[DFT (r2SCAN)] silicon, Cd_Si center (remark: may be far off, from a poor partition): QTAIM charge of the Cd atom with the defect in the -1 charge state = -0.07 e, QTAIM charge of the Cd atom with the defect in the -2 charge state = -0.11 e
[r2SCAN+rVV10] CdF2(111), top Cd atom (originally bonded to 7 F) carrying 1 hfac (the surface has 1 F fewer), 1.50 nm² cell: QTAIM charge of the Cd atom = 1.52 e, total net charge on the ligands (Bader) = -0.77 e, outward shift of the Cd atom = 0.13 angstrom, shortest bond distance from the Cd atom to the surface = 2.30 angstrom, N_b(Cd–surface), remaining = 6